{"compound": "rhombohedral CdMn3Te4", "space_group": "R3m", "system": "+1.6% biaxial strain in the (0001) plane", "method": "SevenNet-0 (machine-learned potential)", "volume [Å³ per atom]": 34}
{"compound": "tetragonal OSSr2", "space_group": "P4/mmm", "method": "DFT-PBE", "volume [Å³ per atom]": 23}
{"compound": "cubic CoNi3Si8", "space_group": "Pm-3m", "method": "DFT-PBE", "volume [Å³ per atom]": 13}
{"compound": "Nb3AsP2", "space_group": "Imm2", "system": "-1% uniaxial strain along [100]", "method": "PET-OMat-S (machine-learned potential)", "volume [Å³ per atom]": 17}
{"compound": "trigonal Al4SSeTe2", "space_group": "P3m1", "system": "+2% uniaxial strain along [1-100]", "method": "PET-MAD-S 1.6+D3(BJ) (machine-learned potential)", "volume [Å³ per atom]": 27}
{"compound": "monoclinic As4Ca4GaLi", "space_group": "Cm", "method": "PET-OMat-S (machine-learned potential)", "volume [Å³ per atom]": 25}
{"compound": "orthorhombic O4SiSn", "space_group": "Cmmm", "method": "DFT-PBE", "volume [Å³ per atom]": 10}
{"compound": "rhombohedral Al2NP", "space_group": "R3m", "system": "+1% uniaxial strain along [11-20]", "method": "PBE+D3", "volume [Å³ per atom]": 15}